Crystal, Space group, System, Method, Result
PtCoN, P4/mmm, -, r²SCAN, largest atomic moment 1.22 μB; magnetisation 0.00 T; size of the spin polarisation at Fermi level 0.00 %; lead of parallel spins over the best other order -21 meV per magnetic atom
LuLaTeO6, P2_12_12_1, -, HSE06, calculated band gap 5.1 eV
AlGaSb2, I-42d, interstitial H atom, "the study of a defect (r²SCAN, against HSE06's band edges)", "defect's formation energy in mid-gap, under the growth that favours it 1.68 eV"
Zn2ScTi2NbO10, Pbcm, -, r²SCAN, density 4.51 g/cm³; energy above competing phases 41 meV/atom; cohesive energy 6.08 eV/atom